DFT results

## clean Ir(111), intact adsorbed AlMe2(OiPr), coverage 0.98 per nm²
r2SCAN on r2SCAN+rVV10 geometries results
remark: partly dissociated, with a bond stretched by over 18%
surface work function in the presence of the adsorbate: 4.54 eV

## bare Cu(111), reacted MgCp2 (split into C5H5Mg (on Cu) and C5H5 (on Cu)), coverage 1.14 per nm²
r2SCAN on r2SCAN+rVV10 geometries results
remark: other products may be lower
surface work function in the presence of the adsorbate: 4.33 eV

## clean (100) surface of TiN, intact adsorbed N2H4, coverage 0.86 per nm²
r2SCAN on r2SCAN+rVV10 geometries results
surface work function in the presence of the adsorbate: 1.88 eV

## bare Ru(0001), reacted W(NtBu)2(NMe2)2 (split into C10H24N3W (on Ru) and C2H6N (on Ru)), coverage 0.63 per nm²
r2SCAN on r2SCAN+rVV10 geometries results
remark: other products may be lower
surface work function in the presence of the adsorbate: 3.45 eV

## clean (110) surface of RuAl, intact adsorbed thiophene, coverage 1.00 per nm²
r2SCAN on r2SCAN+rVV10 geometries results
remark: at best metastable, as a reacted form is lower
surface work function in the presence of the adsorbate: 4.08 eV

## Si-terminated bare CoSi2(111) surface (outermost trilayer Si-Co-Si), intact adsorbed hexafluoroacetylacetone (enol), coverage 0.91 per nm²
r2SCAN on r2SCAN+rVV10 geometries results
surface work function in the presence of the adsorbate: 5.56 eV

## clean Mo(110), intact adsorbed aniline, coverage 0.89 per nm²
r2SCAN on r2SCAN+rVV10 geometries results
surface work function in the presence of the adsorbate: 3.48 eV

## bare W(110), reacted O2 (split into 2 × O (on W)), coverage 0.88 per nm²
r2SCAN on r2SCAN+rVV10 geometries results
remark: other products may be lower
surface work function in the presence of the adsorbate: 4.94 eV